H-covered Ru(0001) (θ = 1 ML, fcc sites), Xe atom (no bond to the surface) of reacted XeF2 (split into Xe (with no bond to the surface), F (on Ru) and HF (with H from the slab, with no bond to the surface)), coverage 0.99 per nm²; PBEsol ΔSCF on r2SCAN+rVV10 geometries (remark: its lab check passed, but had no case like this; other products may be lower); xenon 3d5/2 electron binding energy below the Fermi level after calibration against a single experimental peak 669.65 eV
pristine (010) facet of Pnma NiSi (smallest lattice constant b), Xe atom (bonded to Ni of the surface) of reacted XeF2 (split into Xe (on Ni) and 2 × F (on Si)), coverage 0.89 per nm²; r2SCAN ΔSCF on r2SCAN+rVV10 geometries (remark: its lab check passed, but had no case like this; the thin slab distorts; the surface is metastable, as it has a lower form; other products may be lower); xenon 3d5/2 electron binding energy below the Fermi level after calibration against a single experimental peak 670.20 eV
OH-terminated amorphous SiO₂ (4.1 OH nm⁻²), Xe atom (in FXe; bonded to F, and to O of the surface) of reacted XeF2 (split into FXe (on O) and F (on Si)), coverage 0.69 per nm²; r2SCAN ΔSCF on r2SCAN+rVV10 geometries (remark: its lab check passed, but had no case like this; one small patch, and a learned potential made the glass; the surface is metastable, as it has a lower form; other products may be lower; less sure, as electrons probably drifted into a level that the hole pulls down); Xe 3d5/2 core-level binding energy (CLBE, from the surface's pre-adsorption vacuum level, aligned to one measured peak) 678.25 eV